PBEsol gives a neutral Mo vacancy in MoAl5 (space group P6322) (48-atom cell) an electronic DOS in a window of about ±0.4 eV centered on the Fermi energy of 0.247 states/eV per atom.

PBEsol gives a neutral vacancy on the O sublattice (VO) (site 3 of 4) in BaSrTi2O6 (space group Pm, No. 6) (30-atom cell, from the pure elements) a ΔEf of 5.30 eV.

PBE gives the (010) MgMnS2 surface (space group Cm, No. 8) (3.6 Å film) (remark: not the ground state) an E_surf of 0.34 J m-2.

r2SCAN+SOC predicts that a neutral Hf-on-Zr antisite (HfZr) (site 1 of 2) in HfZr3CN3 (space group Pmmm, No. 47) (32-atom cell, from the pure elements) (remark: doubtful: it includes the strain energy of another functional's geometry) has a ΔEf of -0.01 eV.

PBE0+D4 predicts that CsCu2I3 (space group Cmcm, No. 63) has a theoretical widest band gap in the vicinity of the Fermi level of 4.134 eV and a theoretical occupied-unoccupied gap of 4.134 eV.

PBE predicts that the (100) SrCuNiAs2 surface (space group I-4m2, No. 119) (8.3 Å film) (remark: doubtful: it includes the strain energy of another functional's geometry) has an E_surf of 0.78 J m-2.

optB86b-vdW gives the (11-20) surface of L11 NiCu (space group R-3m) (7.4 Å film) an electronic DOS in a window of about ±0.2 eV centered on the Fermi energy of 0.993 states/eV per atom, a degree of spin polarisation around EF of -56.21 % and a highest spin magnetic moment among all atomic sites of 0.500 μ_B.

MACE-MPA-0 (machine-learned potential) predicts that a neutral Zr-on-Hf antisite (ZrHf) (8-fold site) in Hf3ZrO8 (space group I-42m, No. 121) (24-atom cell, from the pure elements) has a ΔEf of 0.61 eV.